Task: estimate the r²SCAN result for hexagonal Nb3SnSe3 (No. 176).
Answer: formation energy from the elements -0.51 eV per atom

Q: What does r2SCAN+rVV10 give for trigonal Y3Gd2P4 (No. 164)?
A: The formation energy from the elements is -1.66 eV per atom.

Q: What does r²SCAN give for tetragonal UNSe (No. 129)?
A: The formation energy from the elements is -1.65 eV per atom.

Q: What does r2SCAN+U give for monoclinic Pa4CoHo2O14 (No. 5)?
A: The formation energy from the elements is -3.80 eV per atom.